When the reaction Sn-O-H* + SiCl4 → Sn-O-SiCl3* + HCl (next cycle's ligand exchange; following O-H* + SnCl4 → O-SnCl3* + HCl and then O-SnCl3* + H2O → O-SnCl2(OH)* + HCl and then O-SnCl2(OH)* + H2O → O-SnCl(OH)2* + HCl and then O-SnCl(OH)2* + H2O → O-Sn(OH)3* + HCl; the grafted Sn is bonded to one O and one OH of the surface) on α-cristobalite SiO₂(101) surface with 4.9 single silanol groups/nm² (1.63 nm² cell) is calculated with transition-state theory on rev-vdW-DF2//r²SCAN+rVV10 (remark: r2SCAN+rVV10 missed its lab check on barriers; a higher saddle may lie on the way; the starting surface has a lower form), the log10 reaction rate (s⁻¹ per free site, from the gas, 1 Torr, 100 °C) is 0.5, the log10 reaction rate (s⁻¹ per free site, from the gas, 1 Torr, 200 °C) is 0.5, the log10 reaction rate (s⁻¹ per free site, from the gas, 1 Torr, 300 °C) is 0.5, the log10 reaction rate (s⁻¹ per free site, from the gas, 1 Torr, 400 °C) is 0.6, the log10 of the first-order rate constant in s⁻¹ for barrier crossing from the adsorbed state at 100 °C is 5.6 and the log10 of the first-order rate constant in s⁻¹ for barrier crossing from the adsorbed state at 200 °C is 6.8.